DFT results

formula; space group; functional; result
CaZrCu4Al2; P-6m2; r2SCAN; "ωp 3.65 eV; √⟨v_F²⟩ 4.39 ×10⁵ m/s; ρλ 18.2 ×10⁻¹⁶ Ω m²; ωp,min 2.05 eV; maximum Drude plasma frequency 4.23 eV; resistivity × MFP along the best axis 14.3 ×10⁻¹⁶ Ω m²"
Pt2VMg; P4/mmm, No. 123; r2SCAN; "ωp 3.58 eV; √⟨v_F²⟩ 4.23 ×10⁵ m/s; ρλ 18.0 ×10⁻¹⁶ Ω m²; ωp,min 3.44 eV; maximum Drude plasma frequency 3.65 eV; resistivity × MFP along the best axis 17.4 ×10⁻¹⁶ Ω m²"
Ta5Ru6Zn; Cmmm; r2SCAN; "ωp 3.71 eV; √⟨v_F²⟩ 3.14 ×10⁵ m/s; ρλ 12.3 ×10⁻¹⁶ Ω m²; ωp,min 3.25 eV; maximum Drude plasma frequency 4.32 eV; resistivity × MFP along the best axis 8.86 ×10⁻¹⁶ Ω m²"
Ti8C3O3N; R-3m, No. 166; r2SCAN; "ωp 3.22 eV; √⟨v_F²⟩ 2.96 ×10⁵ m/s; ρλ 15.2 ×10⁻¹⁶ Ω m²; ωp,min 2.55 eV; maximum Drude plasma frequency 3.50 eV; resistivity × MFP along the best axis 13.0 ×10⁻¹⁶ Ω m²"
Ir2Al2Si; P-3m1; r2SCAN; "ωp 5.86 eV; √⟨v_F²⟩ 7.59 ×10⁵ m/s; ρλ 11.3 ×10⁻¹⁶ Ω m²; ωp,min 4.43 eV; maximum Drude plasma frequency 6.46 eV; resistivity × MFP along the best axis 9.39 ×10⁻¹⁶ Ω m²"
Ti3HfC2Sb2; P3m1, No. 156; r2SCAN; "ωp 4.69 eV; √⟨v_F²⟩ 4.61 ×10⁵ m/s; ρλ 10.8 ×10⁻¹⁶ Ω m²; ωp,min 3.49 eV; maximum Drude plasma frequency 5.19 eV; resistivity × MFP along the best axis 8.76 ×10⁻¹⁶ Ω m²"
Rh5B4; P6_3/mmc, No. 194; r2SCAN; "ωp 3.61 eV; √⟨v_F²⟩ 3.39 ×10⁵ m/s; ρλ 16.0 ×10⁻¹⁶ Ω m²; ωp,min 3.40 eV; maximum Drude plasma frequency 3.71 eV; resistivity × MFP along the best axis 15.6 ×10⁻¹⁶ Ω m²"
Rh4MgCa2Sb3; P-4m2, No. 115; r2SCAN; "ωp 3.47 eV; √⟨v_F²⟩ 4.12 ×10⁵ m/s; ρλ 18.7 ×10⁻¹⁶ Ω m²; ωp,min 3.20 eV; maximum Drude plasma frequency 3.60 eV; resistivity × MFP along the best axis 16.5 ×10⁻¹⁶ Ω m²"
La6Bi5Te; C2/m; r2SCAN+rVV10; "ωp 2.56 eV; √⟨v_F²⟩ 6.10 ×10⁵ m/s; ρλ 46.5 ×10⁻¹⁶ Ω m²; ωp,min 2.48 eV; maximum Drude plasma frequency 2.66 eV; resistivity × MFP along the best axis 42.6 ×10⁻¹⁶ Ω m²"
Al2PtZr2; P4/mbm, No. 127; r2SCAN; "ωp 1.99 eV; √⟨v_F²⟩ 2.83 ×10⁵ m/s; ρλ 39.7 ×10⁻¹⁶ Ω m²; ωp,min 1.77 eV; maximum Drude plasma frequency 2.36 eV; resistivity × MFP along the best axis 31.7 ×10⁻¹⁶ Ω m²"
VTe2; R-3m, No. 166; r2SCAN+rVV10; "ωp 0.61 eV; √⟨v_F²⟩ 1.57 ×10⁵ m/s; ρλ 229 ×10⁻¹⁶ Ω m²; ωp,min 0.52 eV; maximum Drude plasma frequency 0.75 eV; resistivity × MFP along the best axis 194 ×10⁻¹⁶ Ω m²"
Ga3Hf; Pm-3m, No. 221; r2SCAN; "ωp 8.09 eV; √⟨v_F²⟩ 10.9 ×10⁵ m/s; ρλ 8.77 ×10⁻¹⁶ Ω m²"
TlHo; Pm-3m, No. 221; r2SCAN; "ωp 4.69 eV; √⟨v_F²⟩ 5.61 ×10⁵ m/s; ρλ 16.9 ×10⁻¹⁶ Ω m²"
Pd2Sr3As3; Cmcm, No. 63; r2SCAN+rVV10; "ωp 2.26 eV; √⟨v_F²⟩ 4.18 ×10⁵ m/s; ρλ 45.0 ×10⁻¹⁶ Ω m²; ωp,min 1.07 eV; maximum Drude plasma frequency 3.35 eV; resistivity × MFP along the best axis 22.9 ×10⁻¹⁶ Ω m²"
Pd2AsTe; P2_1/c, No. 14; r2SCAN; "ωp 3.23 eV; √⟨v_F²⟩ 4.00 ×10⁵ m/s; ρλ 20.3 ×10⁻¹⁶ Ω m²; ωp,min 2.48 eV; maximum Drude plasma frequency 4.06 eV; resistivity × MFP along the best axis 13.9 ×10⁻¹⁶ Ω m²"
AuCu2Sc6; Immm, No. 71; r2SCAN; "ωp 1.82 eV; √⟨v_F²⟩ 1.82 ×10⁵ m/s; ρλ 29.7 ×10⁻¹⁶ Ω m²; ωp,min 1.66 eV; maximum Drude plasma frequency 1.94 eV; resistivity × MFP along the best axis 25.5 ×10⁻¹⁶ Ω m²"